Computed values

Task: estimate the r2SCAN+rVV10 result for cubic BaTe (100) with a cubic KMgF3 (100) overlayer.
Answer: interfacial work of separation 0.407 J/m², shortest interatomic distance across the interface 2.85 Å and interfacial dipole -0.530 eV

Task: estimate the r²SCAN result for amorphous Si0.5Y0.5O1.27N0.32 on 4H-SiC (remark: a learned potential made the glass).
Answer: ρ (insulator) 3.88 g cm⁻³ and insulator's high-frequency relative permittivity ε∞ 3.31

Q: What does r2SCAN+rVV10 give for cubic ScB12 (111) with a rhombohedral PdCoO2 (0001) overlayer, coincidence cell 2?
A: The interfacial work of separation is 5.60 J/m², the shortest interatomic distance across the interface is 2.06 Å and the contact potential difference V_CPD is -1.73 eV.

Task: estimate the r2SCAN+rVV10 with HSE06 band edges result for P21/c ZrO2(110) on R3c LiNbO3(11-20).
Answer: band offset VBM(ZrO2) − VBM(LiNbO3) 0.418 eV and band offset CBM(ZrO2) − CBM(LiNbO3) 0.584 eV